First-principles data

Calculations on the reaction Si-H* + PH2(tBu) → Si-PH(tBu)* + H2 (PH2(tBu) = (tert-butyl)phosphine) on Si₀.₅Ge₀.₅(100)-(2×1):H (1 H per dimer atom) (in-plane cell area 1.22 nm²) with rev-vdW-DF2//r2SCAN+rVV10 (remark: r2SCAN+rVV10 missed its lab check on barriers; one random arrangement of the alloy) yield an E_a from the adsorbed state of 1.75 eV and an energy of the transition state with respect to the separated reactants of 1.41 eV.
With HSE06-D3(BJ)//r2SCAN+rVV10, we obtain for the reaction MoCl5 → MoCl3* + Cl* + Cl* (in which further bonds part too) on hydroxylated wurtzite ZnO(0001), with 5.6 bridging OH per nm² (1.08 nm² cell) (remark: r2SCAN+rVV10 missed its lab check on barriers; a lower path may exist; includes a rearrangement of the surface; other bonds change too; the polar slab has an unscreened field) an E_a from the adsorbed state of 0.56 eV.